Computed values

Calculations on the Mn-Ru-Pt-Ni compound MnRuPt3Ni3 [P4mm] with DFT-PBE yield a total magnetic moment per atom of 0.9 μB/atom.
With DFT (r2SCAN), we obtain for a sheet of Hf2VSe6 a total magnetic moment per atom of 0.1 μB/atom.
With DFT-PBEsol, we obtain for the Co-Ni-Cu compound CoNi2Cu2 [R3m] (biaxially strained by +1.5% in the (0001) plane) a total magnetic moment per atom of 0.5 μB/atom.
With revTPSS, we obtain for the Mn-Pt-Bi compound MnPtBi [P42/mmc] a total magnetic moment per atom of 1.5 μB/atom.